DFT results

DD-RSH-CAM gives Sn_S in zinc blende ZnS (#216) a spectral width of the emission at T = 300 K (h⁺ capture, initial q = 0) of 0.39 eV.

HSE06-D3(BJ)//r2SCAN+rVV10 gives the reaction N-H* + Mg(EtCp)2 → N-Mg(EtCp)* + EtCpH (first ligand exchange) on (0001)-oriented beta-Si₃N₄ with surface concentrations of 6.0 NH₂/nm2 and 6.0 NH/nm2 (1.50 nm² supercell) a theoretical thin-slab band gap including surface states before the reaction of 4.14 eV, a highest occupied level of the slab relative to the vacuum level before the reaction of -4.87 eV, a slab LUMO energy relative to vacuum before the reaction step of -0.73 eV, a theoretical E_LUMO − E_HOMO of the thin slab in the TS configuration (surface states counted) of 3.95 eV, a theoretical gap between the highest occupied and lowest unoccupied levels of the reacted thin slab (surface states included, any gaseous product removed) of 4.24 eV and an E_HOMO − E_vac of the slab after the reaction step with any gaseous product removed of -5.42 eV.

HSE06 hybrid DFT predicts that a Be_Ga-Cl_O pair in monoclinic Ga₂O₃ (most stable configuration of each charge state) (remark: the spin is unsure; not checked against measurements) has a ΔE^f (q = +2, EF = Ev, hydrostatic, ΔV/V0 = -1.5%) of 54 meV, a ΔE^f (q = +2, EF = Ev, hydrostatic, ΔV/V0 = +1.5%) of -59 meV, a formation energy at -2% (001) biaxial strain relative to the unstrained crystal, charge state +2, Fermi level at the valence band maximum of -181 meV, a formation energy at +2% (001) biaxial strain relative to the unstrained crystal, charge state +2, Fermi level at the valence band maximum of 345 meV, a formation energy change ΔE_form at the VBM for defect charge +2 (uniaxial stress ∥ [100], -1% strain) of -87 meV and a formation energy change ΔE_form at the VBM for defect charge +2 (uniaxial stress ∥ [100], +1% strain) of 88 meV.

PW6B95-D3(BJ)//ωB97X-D3(BJ) predicts that the reactant complex of the gas-phase abstraction Pt(CH3)2(cod) + Br → Pt(CH2)(CH3)(cod) + HBr (doublet; cod: 1,5-cyclooctadiene) (remark: not checked against measurements) has a H(298 K) − ΣH(free reactants, 298 K) of -104.0 kJ/mol.

r2SCAN meta-GGA predicts that interstitial Nb (Nbᵢ) diffusion in Ni₂Si (#62) (lattice constants ordered as b < a < c) (remark: not checked against measurements; the whole cell distorts, so it may depend on the cell's size) has an energy barrier for migration parallel to [010] of 1.68 eV, a migration energy for three-dimensional diffusion of 2.40 eV and a transition-state solution energy of Nb, highest saddle, vs. elemental bulk Nb of 5.39 eV.

HSE06 on r2SCAN geometries gives an In atom (neighbours O at 2.09, 2.12, 2.17, 2.24 and 2.25 Å; nearest metal Ga at 2.97 Å; 6.62 Å from the defect) at an O vacancy holding one H (charge 0; as H on metal; the missing O was bonded to 2 In and 2 Zn; nearest metals Zn at 1.9 Å, In at 2.3 Å, In at 2.3 Å, Zn at 2.5 Å and Zn at 3.1 Å) in amorphous In-Ga-Zn oxide (In:Ga:Zn = 3:1:1) (remark: a learned potential made the glass; it may ionize in a larger cell; this form is never the stable one in HSE06) an atomic s spin population ρs in the PAW sphere of 0.003 electrons, a np↑ − np↓ within the atomic PAW sphere of 0.001 electrons and a d component of the site-projected spin magnetisation (PAW sphere) of 0.000 electrons.

LDA on rescaled PBEsol geometries predicts that the step edge parallel to [11̄0] between (110) terraces of Cu (#225) (obtained from the unreconstructed stepped (9 9 1̄) surface with single-layer steps and 16.1 Å terraces) (remark: the same calculation in r2SCAN+rVV10 missed its lab check; not converged with the slab's thickness or the k-mesh) has an energy to form one repeat length of step edge of 9 meV and a ledge energy per unit length of 3.6 meV/Å.

r2SCAN meta-GGA predicts that dissolved Na in IrSi (Pnma) (rich limits set by the pure elements or spontaneous vacancies, ignoring other compounds) (remark: not checked against measurements) has an Ir-rich equilibrium activation enthalpy of interstitial diffusion, with its most stable site as the zero of energy of 2.94 eV and a Si-rich equilibrium activation enthalpy of interstitial diffusion, with its most stable site as the zero of energy of 4.22 eV.

HSE06//r2SCAN+rVV10 gives OH/H₂O-terminated AlN(0001) (3:1, one ligand on every top Al) after HCl adsorption at 1.0 nm⁻² (1.00 nm² surface cell) (remark: a rebuilt layer, which a real surface needn't reach; the polar slab has an unscreened field; the starting surface has a lower form) a surface-modification-induced change in vacuum level relative to the electrostatic potential at the slab center of 0.81 eV.

LAK on r2SCAN geometries gives a Zn atom (bonded to 4 O at 1.88 to 2.03 Å) in amorphous oxide with a metal composition of In:Ga:Zn = 5:1:6 (sample 6, generated by quenching, no defect introduced) (remark: such values missed their lab check; a learned potential made the glass) a ⁶⁷Zn C_Q of -22.8 MHz.

r2SCAN+rVV10//rev-vdW-DF2 gives the elementary step (CH₃)₂NNH₂* → CH₃N(CH₂)NH₂* + H* on the Ru(0001) surface precovered by 1.9 chd nm⁻² (1.59 nm² cell, chd: 1,3-cyclohexadiene) (remark: the same calculation in rev-vdW-DF2 missed its lab check on clean surfaces' barriers; any barrier to entering the layer is left out) a transition-state level on the energy profile, with the gas-phase reactant as zero of -0.81 eV.

r2SCAN meta-GGA gives Mg_Ga substitutional defect at a 90° Shockley partial with Sb core in GaSb (#216) (Burgers vector 1/6⟨112⟩, line along ⟨110⟩, glide plane (111), core structure: glide set, with the double-period reconstruction, one defect per 17.3 Å of line) (remark: this method missed its lab check in Si; includes the potential of a charged line, which depends on the cell) a binding energy to the dislocation in charge state -1 (positive = attractive) of 0.62 eV.

r2SCAN+rVV10 predicts that a vacuum-separated Hf₀.₅Zr₀.₅O₂ (101) slab containing 6 cation planes and constructed from the tetragonal structure (space group P42/nmc) (indexed on a 3.6 × 3.6 × 5.2 Å cell, Hf and Zr in alternate planes, with 2 H2O taken up on each face, doped with 2 Gd for Hf and 1 O vacancy per 45 Å² cell, dopants in the outermost cation layer at the face with the higher vacuum level before doping) (remark: this method missed its lab check) has a dopant segregation energy relative to the middle of the slab (negative = favorable) of -0.450 eV per Gd.

LAK on r2SCAN geometries predicts that a Ga atom (bonded to 4 O; 3.12 Å from the defect) at interstitial H (charge -1; as H on metal; nearest metals Ga at 1.6 Å, Ga at 2.1 Å, In at 2.9 Å, Ga at 3.0 Å and Ga at 3.0 Å) in amorphous In-Ga oxide (In:Ga = 1:5) (remark: such values missed their lab check; a learned potential made the glass; usually not the lowest form at this charge) has a ⁷¹Ga NMR quadrupolar coupling parameter C_Q of 14.4 MHz.

DFT (PBEsol) predicts that Hf₀.₅Zr₀.₅O₂:Sn (Pca2₁, Sn on 6.25% of cation sites) (Hf₁₅Zr₁₅Sn₂O₆₄ SQS (one configuration), (111) film strained biaxially by +2%, collective polarization reversal, o-t-o path) (remark: the same calculation in r2SCAN+rVV10 missed its lab check; real films switch at far lower fields) has an intrinsic coercive field from the maximum slope of the switching path, forward of 9.9 MV/cm and an intrinsic coercive field from the maximum slope of the switching path, backward of 10.1 MV/cm.

r2SCAN meta-GGA predicts that P-site S at the P core of the 90° Lomer dislocation in InP (#216) (Burgers vector 1/2⟨110⟩, line along ⟨110⟩, glide plane (001), core structure: 5/7 ring, one defect per 16.7 Å of line) (remark: the crystal between the cell's cores is strongly sheared) has a shortest interatomic distance to S at the core in charge state +1 of 2.53 Å, a Loewdin partial charge of the sulfur atom at the dislocation core, for overall defect charge +1 of -0.25 e, a separation between the most favourable binding site and the centre of the dislocation core in charge state +1 of 3.4 Å and a Voronoi excess volume, before segregation, of its most favourable core site at charge +1 of -10.0 %.

optB88-vdW//rev-vdW-DF2 predicts that the reaction MoH2Cp2* + O* → MoH2(cyclo[CCHCHCHCH])(Cp)* + OH* on Mo(321) precovered with 10.8 O per nm² (surface cell area 1.67 nm²) (remark: the same calculation in rev-vdW-DF2 missed its lab check on clean surfaces' barriers; an adsorbate's ring lies on the surface, and has nearly left its metal; an adsorbed state may be short-lived; it may split as it lands; the barrier may be far too high, as the path may not begin at the reactant's lowest pose) has an activation energy Ea (reference: reactants adsorbed separately) of 2.00 eV.

BEEF-vdW on rev-vdW-DF2 geometries predicts that an ordered monolayer of the carboxylic acid C7H5F9O2 (R-COOH → RCOO* + ½ H2, R = 1H,1H,2H,2H-perfluorohexyl) on bare Rh(111) surface (packing density 3.22 molecules/nm², 2 per supercell) (remark: not checked against measurements) has a monolayer formation energy per molecule from the uncoated substrate and the vapor (negative values favorable) of -1.02 eV and a Φ_bare of 5.37 eV.

PBEsol ΔSCF on r2SCAN+rVV10 geometries predicts that a surface Al atom (bonded to 9 Al, and to Co of the adsorbate; 0.1 Å above the adsorbate-free surface's top heavy atom) beside the adsorbed product of the step Co(C5H5)(CO)* → Co(C5H5)* + CO* (earlier: CoCp(CO)2 dissociates at its bond to CO) on clean Al(111) surface (adsorbed at an areal density of 0.91/nm²) (remark: its lab check passed, but had no case like this; the product may have lower forms) has a BE(Al 2p3/2) relative to the Fermi edge with single-line experimental calibration of 72.81 eV and an Al 2p3/2 relative binding energy (substrate line set to zero) of 0.17 eV.

DD-PBE0 on HSE06 geometries gives a C_Ge-Hᵢ pair in Ge (at the measured lattice, charge 0, spin 1/2, about C3v symmetry, nucleus: H with 1 C at 1.11 Å, part of the defect, 2.17 Å from the atom with the most spin) an isotropic ¹H HFCC a_iso of -15.5 MHz, a ¹H dipolar hyperfine coupling T (A∥ = a_iso + 2T) of 16.0 MHz and a net spin within the atom's Voronoi cell of 0.125 electrons.

r2SCAN+rVV10 predicts that the reaction O-H* + Cu(hfac)(vtms) → O-Cu(vtms)* + Hhfac (first ligand exchange; vtms = vinyltrimethylsilane) on hydroxylated Al₂O₃(0001) of the α phase, with 15.3 bridging OH groups per nm² (1.37 nm² supercell) (remark: this method missed its lab check on barriers; a higher saddle may lie on the way; no saddle was found) has a forward barrier from the adsorbed state of 2.25 eV and a largest energy rise from any state to any later state along the reaction coordinate, including product desorption of 2.25 eV.

r2SCAN+rVV10 predicts that the reaction Si-H* + PO(OMe)3 → Si-PO(OMe)2* + MeOH (ligand exchange on a hydrogen-ended surface) on Si(100)-(2×1):H (one H per dimer atom) (1.18 nm² supercell) (remark: its k-points omit Γ, so the gap may be too wide) has a highest occupied level of the slab relative to the vacuum level before the reaction of -5.26 eV, a slab LUMO energy relative to vacuum before the reaction step of -3.56 eV and an E_HOMO − E_vac of the slab after the reaction step with any gaseous product removed of -4.91 eV.

r2SCAN+rVV10 predicts that a normal Si-O bond close to the Si(001)/HfO₂ interface (0.1 Å into the Si from interface 2, the lower (001) face of Si against HfO2, total charge 0, reaction: Si-O + H2 → Si-H + H-O) (remark: one path at one site in one model; the products have a lower arrangement; not checked against measurements) has a ΔEFS vs. neutral site + H₂(g) of 1.77 eV.

r2SCAN meta-GGA gives an In atom (bonded to 6 O; 3.47 Å from the defect) at an O vacancy (charge +2; the missing O was bonded to 3 In and 1 Zn; nearest metals In at 2.2 Å, Zn at 2.2 Å, In at 2.5 Å, In at 2.5 Å and Zn at 3.2 Å) in In-Zn-O in the amorphous phase (In:Zn at. ratio 1:2) (remark: such values missed their lab check, which had only other elements; a learned potential made the glass; includes a lasting rearrangement of the glass) a ¹¹⁵In NMR quadrupolar coupling parameter C_Q of -146 MHz and an EFG asymmetry parameter η of 0.37.

PBEsol ΔSCF on r2SCAN+rVV10 geometries predicts that a C atom (in C11H24N3Zr; bonded to 3 H and N; one of 5 alike) of reacted ZrCp(NMe2)3 (turned into C11H24N3Zr (with H from the slab, on Hf and O)) on monoclinic HfO₂(001) hydroxylated to 7.6 bridged OH groups/nm² (adsorbed at an areal density of 0.95/nm²) (remark: not checked against measurements; other products may be lower) has a C 1s core-level shift (CLS) referenced to C with 3 H and one N as bonded neighbors in an isolated ZrCp(NMe2)3 molecule of -0.09 eV.

ωB97M-V/SMD//B3LYP-D4 gives the aqueous cleavage of the Si-P bond of SiF3-PH2 (a cluster model of phosphorus-doped silicon) by F⁻ (1 M etchant, 3 more waters treated explicitly, associative channel) (remark: this method missed its lab check; no saddle was found, so a constrained structure stands in for it) an electronic energy change from the separated reactants to the first transition state (forming the Si-F bond) of -24.0 kJ/mol.

r2SCAN meta-GGA gives an O vacancy with one H inside, in amorphous InGeO (cation ratio In:Ge = 5:1) (defect charge -1, H bridging two In at 1.78 and 2.23 Å, H to nearest O 2.72 Å) (remark: a learned potential made the glass; this method's wavenumbers just missed their lab check) a frequency of the highest harmonic H mode of 1613 1/cm and a H Bader charge of -0.47 e.

RPBE on r2SCAN geometries predicts that Au diffusion via vacancies in Mo₃Si (#223) (substitutional on the Mo site, paired with V_Mo) (remark: the same calculation in r2SCAN missed its lab check; an upper bound) has a diffusion activation energy at constant vacancy concentration of 1.42 eV.

HSE06 ΔSCF on r2SCAN+rVV10 geometries gives an F atom (bonded to 3 Zn of the surface) of reacted F2 (split into 2 × F (on Zn)) on wurtzite ZnO(101̄0) fluorinated to 11.9 F/nm² (adsorbed at an areal density of 0.75/nm²) (remark: not checked against measurements; the surface is metastable, as it has a lower form; other products may be lower) a F 1s core-level shift with respect to F bound to another F in gaseous F₂ of -4.74 eV.

RPBE//rev-vdW-DF2 gives SiH₃CH₃(ads) → SiH₂CH₃(ads) + H(ads) on iPr-dad-precovered (0.6 nm⁻²) Ni/Si-terminated NiSi(111) (1.54 nm² cell, iPr-dad: 1,4-diisopropyl-1,4-diazabutadiene) (remark: not checked against measurements; an adsorbed state may be short-lived) a surface reaction energy ΔE, each adsorbate in its own cell of -1.08 eV.

HISS + one-dimensional multiphonon theory with HSE06 coupling gives Be on C's site next to interstitial H in C (Fd-3m) (net spin 1 μB at charge 0 and 0 μB at charge -1) (remark: from an extrapolated curve; other routes probably dominate; near or past the s-wave limit, so it only shows fast capture; such values missed their lab check badly, and real capture can be far faster) a hole capture cross-section σp at 300 K via direct multiphonon emission, defect charge q = -1 before capture of 2.8e-14 cm².

r2SCAN+rVV10 on r2SCAN geometries gives cleavage on the (01-12) plane of TaN (P-6m2) (WC-type structure, cut between atomic planes 0.42 Å apart, with N outermost on one side and Ta on the other) (remark: not checked against measurements; r2SCAN probably overstates the clean faces' magnetism) an ideal work of separation to form two surfaces relaxed with (1×1) periodicity of 7.40 J/m2, an unrelaxed cleavage energy (total for both faces) of 9.56 J/m2 and a critical stress σc for rigid cleavage, estimated at the r²SCAN peak-stress opening of 74.2 GPa.